{"formula": "alpha-Al2O3", "sg": "R-3c", "case": "Ag on Al's site, in its lowest form at each charge", "xc": "DD-r2SCAN", "remark": "the supercell may bias an open shell's anisotropy; not checked against measurements", "minimum principal component of the elastic dipole tensor for q = 0 (positive = expansive) [eV]": 13.8, "second-largest principal component of the elastic dipole tensor for charge state 0 (positive if the defect expands the lattice) [eV]": 15.9, "largest principal value of the elastic dipole tensor in charge state 0 (positive for lattice expansion) [eV]": 15.9}
{"formula": "beta-silicon nitride", "sg": "P6_3/m, no. 176", "case": "point defect Os_Si, in its lowest form at each charge", "xc": "DD-r2SCAN", "remark": "not checked against measurements", "minimum principal component of the elastic dipole tensor for q = 0 (positive = expansive) [eV]": 3.9, "second-largest principal component of the elastic dipole tensor for charge state 0 (positive if the defect expands the lattice) [eV]": 14.8, "largest principal value of the elastic dipole tensor in charge state 0 (positive for lattice expansion) [eV]": 16.2}
{"formula": "4H-silicon carbide", "case": "B_C-B_C pair, in its lowest form at each charge", "xc": "HSE06 hybrid DFT", "remark": "not checked against measurements", "minimum principal component of the elastic dipole tensor for q = 0 (positive = expansive) [eV]": -6.9, "second-largest principal component of the elastic dipole tensor for charge state 0 (positive if the defect expands the lattice) [eV]": 21.3, "largest principal value of the elastic dipole tensor in charge state 0 (positive for lattice expansion) [eV]": 22.5}
{"formula": "monoclinic hafnia", "sg": "P2_1/c, no. 14", "case": "H_i-N_O pair, in its lowest form at each charge", "xc": "r2SCAN meta-GGA", "remark": "the pair may not be bound; not checked against measurements", "lowest diagonal component of the elastic dipole tensor in its principal axes, for charge state -2 and a Fermi level at the valence band edge (positive if it swells the crystal) [eV]": 0.8, "intermediate principal value of the elastic dipole tensor (positive = expansive) for charge state -2, Fermi level at the VBM [eV]": 5.6, "largest principal value of the elastic dipole tensor in charge state -2 with the Fermi level at the VBM (positive for lattice expansion) [eV]": 15.2}
{"formula": "wurtzite aluminum nitride", "case": "point defect As_i, in the lowest form on its migration path", "xc": "DFT (PBEsol)", "remark": "a rival form or path lies close; not checked against measurements", "lowest diagonal component of the elastic dipole tensor in its principal axes, for charge state -1 and a Fermi level at the valence band edge (positive if it swells the crystal) [eV]": 21.5, "intermediate principal value of the elastic dipole tensor (positive = expansive) for charge state -1, Fermi level at the VBM [eV]": 31.4, "largest principal value of the elastic dipole tensor in charge state -1 with the Fermi level at the VBM (positive for lattice expansion) [eV]": 35.6}
{"formula": "diamond cubic Si", "sg": "Fd-3m", "case": "Sb on Si's site next to interstitial H, in its lowest form at each charge", "xc": "r2SCAN meta-GGA", "remark": "the pair may not be bound", "lowest diagonal component of the elastic dipole tensor in its principal axes, for charge state +2 and a Fermi level at the valence band edge (positive if it swells the crystal) [eV]": 11.4, "intermediate principal value of the elastic dipole tensor (positive = expansive) for charge state +2, Fermi level at the VBM [eV]": 11.6, "largest principal value of the elastic dipole tensor in charge state +2 with the Fermi level at the VBM (positive for lattice expansion) [eV]": 15.8}
{"formula": "α-quartz silica", "sg": "P3_221, no. 154", "case": "point defect Zn_Si, in its lowest form at each charge", "xc": "HSEsol", "remark": "not checked against measurements", "lowest diagonal component of the elastic dipole tensor in its principal axes, for charge state -2 and a Fermi level at the valence band edge (positive if it swells the crystal) [eV]": -0.4, "intermediate principal value of the elastic dipole tensor (positive = expansive) for charge state -2, Fermi level at the VBM [eV]": 0.1, "largest principal value of the elastic dipole tensor in charge state -2 with the Fermi level at the VBM (positive for lattice expansion) [eV]": 6.2}
{"formula": "wurtzite gallium nitride", "case": "point defect W_i, in the lowest form on its migration path", "xc": "r2SCAN meta-GGA", "remark": "the supercell may bias an open shell's anisotropy; not checked against measurements", "lowest diagonal component of the elastic dipole tensor in its principal axes, for charge state +3 and a Fermi level at the valence band edge (positive if it swells the crystal) [eV]": 18.4, "intermediate principal value of the elastic dipole tensor (positive = expansive) for charge state +3, Fermi level at the VBM [eV]": 31.1, "largest principal value of the elastic dipole tensor in charge state +3 with the Fermi level at the VBM (positive for lattice expansion) [eV]": 31.8}